First-principles data

When a tellurium atom occupying an antimony lattice site in Ga1 In1 P1 Sb1 in P3m1 (substitution level 1/9) is calculated with AM05 (remark: doubtful: it includes the strain energy of another functional's geometry), the substitution energy is 0.0 eV.
We ran DFT (PBEsol) on a zinc atom occupying a copper lattice site (5-fold site) in Cu3 In1 Sn4 Sr2 in P-4m2 (substitution level 1/12) and found that its substitution energy is 0.0 eV.